DFT results

We ran HSE on CsRbMo3Tc3Sb3Se3 (P2_1/m) and found that its calculated least direct gap is 0.63 eV.